Calculated properties

amorphous ternary oxide containing indium and zinc in a mole ratio of 2 to 1, Zn atom (with a share of the trapped electrons; neighbours O at 1.95, 1.99 and 2.13 Å; nearest metal In at 2.60 Å; 3.48 Å from the defect) at interstitial H (charge -1; as a hydroxyl; nearest metals Zn at 2.4 Å, In at 2.8 Å, In at 2.9 Å, In at 3.0 Å and In at 3.1 Å) by HSE06 on r2SCAN geometries (remark: such values missed their lab check; a learned potential made the glass; metals trap two of the electrons, and in HSE06 such forms are almost never as stable as charge +1) → ⁶⁷Zn C_Q 29.4 MHz, EFG asymmetry parameter η 0.50
gas-phase dissociative electron attachment e⁻ + Si(OMe)3(Me-amd) → Si(OMe)2(Me-amd) + OCH3⁻, Me-amd: N,N'-dimethylacetamidinato by B2GP-PLYP-D3(BJ)//ωB97X-D3(BJ) (remark: not checked against measurements) → thermochemical threshold at 0 K 3.25 eV